| Compound | Space group | Theory | Result |
|---|---|---|---|
| Ag3BiO4 | P-43n | r²SCAN | shear modulus 10.7 GPa; Young's modulus 31.0 GPa; ν 0.46; volumetric mass density 8.59 g/cm^3; bulk modulus (K) 115 GPa; A^U 4.5 |
| Zr2Zn3Al | P6_3/mmc, #194 | r²SCAN | magnitude of e²qQ/h at the Zn site 13.2 MHz; highest Zn NQR frequency 3.90 MHz; aluminum electric field gradient (Vzz) 1.45 ×10²¹ V/m²; aluminum electric field gradient (EFG) asymmetry parameter 0.03; magnitude of e²qQ/h at the Al site 5.14 MHz; highest Al NQR frequency 1.54 MHz |